First-principles data

Compound  Symmetry  Method  Result
Rb5K4Pt2C4I5  C2  a photovoltaic cell's simulation (drift-diffusion, with HSE06's gap and AMSET on r2SCAN's bands)  cell efficiency in sunlight 14.2 %; fill factor in sunlight 74 %; short-circuit current per watt in sunlight 304 mA/W; open-circuit voltage in sunlight 0.63 V
tetragonal PdTaBO₆  P4₂/m  r²SCAN  density 7.79 g/cm³; energy above competing phases 318 meV/atom; cohesive energy 5.71 eV/atom
tetragonal KF₃  I4/mcm  HSE  calculated band gap 4.79 eV
rhombohedral Cs₂Au₃SnBi  R3m  r²SCAN  calculated band gap 0.00 eV
Zr2Ni6Al5  Pm-3  revTPSS  volume 13.3 Å³/atom
trigonal BaInBi(112̄0)  P3m1  r2SCAN+rVV10  surface energy 0.55 J/m2
Cu3O4  P21  r2SCAN+U  lead of the best altermagnetic order over the best other -9.6 meV per magnetic atom
monoclinic Sr₂Zn₂SiN₄  C2/c  PET-MAD, harmonic, on a structure that the potential relaxed and DFT didn't  lowest optical phonon at Γ (negative if imaginary) by a learned potential 63 cm⁻¹; highest phonon at Γ without the LO shift by a learned potential 887 cm⁻¹; lowest phonon among the waves that double the cell (negative if imaginary) by a learned potential 42 cm⁻¹; most imaginary phonon (negative, or 0 if there is none) by a learned potential 0 cm⁻¹; top of the phonon spectrum by a learned potential 899 cm⁻¹; mean phonon frequency by a learned potential 340 cm⁻¹
L21 Fe₂CrGa(111)  -  GGA-PBEsol  surface energy 2.65 J/m2
rhombohedral Cu₁₂VAs₃S₁₆  R3c  r²SCAN  density 4.45 g/cm³; energy above competing phases 22 meV/atom; cohesive energy 3.74 eV/atom
tetragonal Fe₇Al₈  P4/mmm  GGA-PBEsol  net magnetic moment 0.34 μB/atom
tetragonal TiMn₂Rh  P4/mmm  r²SCAN  largest atomic moment 3.59 μB; magnetisation 0.00 T; size of the spin polarisation at Fermi level 0.00 %; lead of parallel spins over the best other order -15 meV per magnetic atom
rock-salt SnP  Fm3̄m  r2SCAN+rVV10  formation energy -0.04 eV/atom
triclinic Ag₄(S₂O₇)(SO₄)  P1  r2SCAN+rVV10  density 4.87 g/cm³; cohesive energy 4.00 eV/atom
rhombohedral Zr₇C₂  R3m  r²SCAN  net magnetic moment 0.00 μB/atom
tetragonal CoRhPt  I4mm  r²SCAN  largest atomic moment 2.29 μB; magnetisation 1.00 T; size of the spin polarisation at Fermi level 39 %; lead of parallel spins over the best other order 47.7 meV per magnetic atom